Computed values

1. NbWMo2 [Cmm2]: r²SCAN density of states within about 0.2 eV of the Fermi level 0.449 states/eV per atom, mean Fermi velocity 7.167 10⁵ m/s
2. Ni4SiGe3 [Cm, #8], ε_[100] = -1.6%, uniaxial: r²SCAN density of states within about 0.2 eV of the Fermi level 0.350 states/eV per atom
3. AlCu [Pm-3m, #221], under 6 GPa pressure: AM05 density of states within about 0.2 eV of the Fermi level 0.292 states/eV per atom
4. Hg2ZnTe3 [C2, #5], ε_[001] = +1%, uniaxial: GGA-PBEsol energy relative to the unstrained cell 0.369 meV/atom, uniaxial stress, positive in tension 0.422 GPa
5. CsCl-type nickel monoaluminide, under 4 GPa pressure: r²SCAN lattice constant a 2.841 Å, density 6.204 g/cm³, mean distance to the nearest neighbour 2.460 Å, shortest distance from Al to its first shell of neighbours 2.460 Å, longest distance from Al to its first shell of neighbours 2.460 Å, change in volume -2.130 % [lab value: NiAl (B2, Pm-3m) at ambient pressure: a = 2.887 Å; NiAl (Pm-3m) at ambient pressure: density 5.86 g/cm³]
6. ZrNbRu2Si2 [Pm, #6]: r²SCAN shortest distance from Nb to its first shell of neighbours 2.662 Å, longest distance from Nb to its first shell of neighbours 3.411 Å
7. Hf2SnO6 [P-3m1, #164]: GGA-PBEsol (remark: without LO-TO splitting) highest zone-center phonon 594 cm-1
8. platinum manganese [Pm-3m, #221]: GGA-PBE (remark: not the ground state) magnetic moment 2.24 μB/atom
9. Si5GeN8 [Cc, #9], -1% equibiaxial strain in (001): r²SCAN (remark: doubtful) hole mass (harmonic mean over directions) 1.430 m_e
10. anti-K2NiF4-type Sr4Sb2O: RPBE formation energy -1.68 eV/atom
11. C14 HfAl2 [P63/mmc, #194], +3% biaxial strain parallel to (0001), zero out-of-plane strain: AM05 (remark: doubtful: the average over energy may be far from the value at the Fermi level itself, and can even change the other way) density of states within about 0.4 eV of the Fermi level 0.412 states/eV per atom
12. RbNaSe [Cmcm]: HSE06@PBE calculated smallest direct gap 2.015 eV